optB88-vdW//rev-vdW-DF2 gives the reaction Ti(CH3NCH2)(N(CH3)2)* → Ti(N(CH3)2)* + CH3NCH2* on Si/Ti-terminated C54-TiSi2(131) (axes a < b < c) (remark: the same calculation in rev-vdW-DF2 missed its lab check; the barrier may be too low, as DFT didn't follow the whole path) an Ea from the adsorbed reactant of 1.65 eV.

DFT-r2SCAN gives a palladium substitutional on hafnium (PdHf) in monoclinic hafnium oxide in P21/c, #14 (spin state with total moment 1 μB for defect charge -1 and 0 μB for defect charge -2, metastable form of the defect at charge -2) (remark: a lower electronic state was found; such barriers missed their lab check, and real ones can be far lower) a classical barrier for electron capture at charge state -1 (configuration-coordinate diagram) of 0.19 eV and an electron capture barrier from Marcus theory (initial charge state -1) of 0.16 eV.

r2SCAN with semicore states predicts that a Ga atom (bonded to 4 O at 1.80 to 1.87 Å) in amorphous InGaZnO_x (In/Ga/Zn molar ratio 1/2/1) (quenched structure 4, no defects) (remark: such values missed their lab check; a learned potential made the glass) has a ⁷¹Ga quadrupolar coupling constant C_Q of 12.8 MHz.

r2SCAN+rVV10 gives Pca2₁ HfO2 with 6.25% Gd on cation sites, compensated by vacancies on 1.56% of O sites ((001) film, -2% biaxial strain, one Hf30Gd2O63 SQS) (remark: not checked against measurements) an a of 5.146 Å, a b lattice parameter of 4.936 Å and a cell parameter c of 5.146 Å.

RPBE//rev-vdW-DF2 predicts that Mo(NH3)F6* decomposition to Mo(NH3)F5* + F* over Mo/N-terminated β-Mo2N(001) (remark: the program warned about an electronic state) has an Ea from the adsorbed reactant of 0.08 eV.

DFT-HSE06 gives Ta on Hf's site in HfZrO4 in Pc (an ordered alloy, in its lowest form at each charge) (remark: not checked against measurements) a (0/1-) thermodynamic transition level above the valence band edge of 5.10 eV, a linear pressure coefficient of ε(0/-1) − E_VBM of 17 meV/GPa and a shift per unit pressure of the (0/-1) trap depth measured from the conduction band edge, EC − ET of -6 meV/GPa.

rev-vdW-DF2 predicts that CH2CH(CH)O adsorbed on the Pt (111) facet (remark: this method missed its lab check; some starts fell apart, so it may be short-lived) has an energy of formation from CH4(g), H2O(g) and H2(g) of 4.01 eV.

RPBE on r2SCAN+rVV10 geometries gives 1T-SnS2 monolayer, free-standing, with adjacent upper-face and lower-face S vacancies at minimum separation and one Al atom (remark: the same calculation in r2SCAN+rVV10 missed its lab check) a maximum binding energy over all sites, relative to the free atom (positive = bound) of 3.14 eV, a ΔETS for atom permeation, referenced to the gas-phase atom of -1.41 eV, a lowest-energy-site energy with respect to an adatom on the pristine monolayer of 0.05 eV and a transition-state energy for passing through the sheet, relative to an adatom on the pristine sheet of 1.78 eV.

DFT-HSE06 gives oxygen interstitial (O_i) in a-InGaZnO4 quenched at a rate of 3 K/ps (EF = E_CBM, μ = ½E(O2)) (remark: a learned potential made the glass; not checked against measurements, and a related check on crystals missed) a standard deviation of the site-dependent formation energy for the charge state q = 0 of 0.21 eV and a standard deviation of the site-dependent formation energy for the charge state q = -2 of 0.28 eV.

ωB97M-V/SMD//B3LYP-D4 gives In–O bond cleavage in In(OH)2(H2O)-OIn(OH)2(H2O) (a cluster model of In2O3) by H2SO4 in aqueous solution (route starting with metal binding of the new group, in 1 M pre-associated etchant with 3 extra explicit solvent waters) (remark: this method missed its lab check; the change with temperature is unreliable; the metal has fewer neighbors than in many solids, so may react far more easily than its film; the metal may hold too few waters; ωB97M-V's barriers on metals are below measured ones; forms with a further bridge, which can be much lower, were left out) a Gibbs free energy barrier at 80 °C (largest rise from the reactants or any preceding minimum) of 61.9 kJ/mol, a log10 of the reaction rate per bond in 1/s from the Eyring equation at 80 °C with the preassociated etchant complex at 1 M of 3.7, a Gibbs free energy barrier at 160 °C (largest rise from the reactants or any preceding minimum) of 63.7 kJ/mol and a log10 of the reaction rate per bond in 1/s from the Eyring equation at 160 °C with the preassociated etchant complex at 1 M of 5.3.

a collision-limit estimate on r2SCAN-D4//PBE0-D3(BJ) predicts that the gas-phase reaction TeH → Te + H (remark: not checked against measurements; spin-orbit coupling is treated only roughly) has an upper bound on log10(k∞/s⁻¹) at 200 °C of -15.2, an upper bound on log10(k∞/s⁻¹) at 300 °C of -9.9 and an upper bound on log10(k∞/s⁻¹) at 400 °C of -6.2.

harmonic transition-state theory on r2SCAN+rVV10//rev-vdW-DF2 gives the CH3C(CH)C(CH2)CH3* + O* → CH3C(C)C(CH2)CH3* + OH* step on the (0001) surface of Ru (remark: the same calculation in rev-vdW-DF2 missed its lab check on barriers) a log₁₀(k1/s⁻¹), forward step, per site with θ = 1 for each adsorbed reactant, T = 200 °C of -2.2, a log₁₀(k1/s⁻¹), forward step, per site with θ = 1 for each adsorbed reactant, T = 300 °C of 0.5, a log₁₀(k1/s⁻¹), forward step, per site with θ = 1 for each adsorbed reactant, T = 400 °C of 2.5 and a log10 of the reverse rate coefficient in s⁻¹ per surface site at 300 °C, for unit coverages of the reacting species of 3.9.